Calculated properties

With r²SCAN+rVV10, we obtain for trigonal K$_{3}$NaMg$_{2}$Cl$_{8}$ (space group P-3m1, No. 164) a nearest neighbours (Mg–Cl) of 2.27 Å, a nearest neighbours (Na–Cl) of 2.67 Å and a nearest neighbours (K–Cl) of 2.94 Å. Calculations on orthorhombic RbDy$_{2}$CuSeS$_{3}$ (space group Cmcm, No. 63) with DFT (r2SCAN) yield a nearest neighbours (Cu–S) of 2.33 Å, a nearest neighbours (Cu–Se) of 2.43 Å, a nearest neighbours (Dy–S) of 2.72 Å and a nearest neighbours (Rb–Se) of 3.25 Å. Calculations on orthorhombic Sr$_{3}$Pt$_{2}$Bi$_{3}$ (space group Cmcm, No. 63) with r²SCAN+rVV10 yield a nearest neighbours (Pt–Bi) of 2.76 Å, a nearest neighbours (Sr–Pt) of 3.28 Å and a nearest neighbours (Sr–Bi) of 3.34 Å. With r²SCAN+rVV10, we obtain for monoclinic C$_{8}$H$_{16}$N$_{4}$O$_{2}$ (space group P2$_{1}$/c, No. 14) a nearest neighbours (H–N) of 1.03 Å, a nearest neighbours (C–H) of 1.09 Å, a nearest neighbours (C–O) of 1.42 Å and a nearest neighbours (N–N) of 1.44 Å. With DFT (r2SCAN), we obtain for tetragonal Y$_{2}$Ag$_{3}$Au (space group P4mm, No. 99) a nearest neighbours (Y–Ag) of 2.98 Å, a nearest neighbours (Ag–Ag) of 2.99 Å and a nearest neighbours (Y–Au) of 2.99 Å. Calculations on MnPt7Si2 (space group I4/mmm) with DFT (r2SCAN) yield a nearest neighbours (Pt–Si) of 2.42 Å and a nearest neighbours (Mn–Pt) of 2.80 Å. With DFT (r2SCAN), we obtain for monoclinic Ca$_{2}$Ir$_{2}$Ge$_{2}$B (space group C2/m, No. 12) a nearest neighbours (Ir–B) of 1.92 Å, a nearest neighbours (Ir–Ge) of 2.47 Å and a nearest neighbours (Ca–B) of 2.76 Å. With DFT (r2SCAN), we obtain for Ba5Pd2Ga (space group I4/mcm) a nearest neighbours (Pd–Pd) of 2.82 Å, a nearest neighbours (Ba–Pd) of 3.37 Å and a nearest neighbours (Ba–Ga) of 3.64 Å.